According to r2SCAN, the (11$\bar{2}$0) facet of hexagonal Cu1 Sr1 (P6$_{3}$/mmc) (remark: on (11−20), N next to Sr, H to Cu and Sr) has a barrier to splitting gaseous NH3 in r2SCAN of 0.13 eV, a barrier to splitting adsorbed NH3 in r2SCAN of 0.85 eV and a transition-state energy for splitting NH3 in r2SCAN of 0.13 eV.